[DFT-r2SCAN] a-In-Ga-O (cation ratio In:Ga = 1:2), Ga atom (bonded to 4 O at 1.80 to 1.88 Å), no defects, quench #8 (remark: such values missed their lab check; a learned potential made the glass): quadrupole coupling C_Q of ⁷¹Ga = 21.9 MHz, field-gradient asymmetry η = 0.43
[LAK on r2SCAN geometries] a-In-Ga-O (cation ratio In:Ga = 1:5), Ga atom (bonded to 4 O; 2.66 Å from the defect) at an O vacancy (charge +2; the missing O was bonded to 1 In and 2 Ga; nearest metals In at 1.9 Å, Ga at 2.0 Å, Ga at 2.6 Å, Ga at 2.7 Å and In at 3.3 Å) (remark: such values missed their lab check; a learned potential made the glass; includes a lasting rearrangement of the glass): quadrupole coupling C_Q of ⁷¹Ga = 11.6 MHz
[DFT-r2SCAN] a-Ga-Zn-O (cation ratio Ga:Zn = 2:1), Ga atom (bonded to 4 O; 3.98 Å from the defect) at an O vacancy (charge +2; the missing O was bonded to 2 Ga and 2 Zn; nearest metals Ga at 2.1 Å, Ga at 2.3 Å, Zn at 2.4 Å, Zn at 2.7 Å and Ga at 3.6 Å) (remark: such values missed their lab check; a learned potential made the glass; the sign means little, as η is near 1): quadrupole coupling C_Q of ⁷¹Ga = 17.7 MHz, field-gradient asymmetry η = 0.90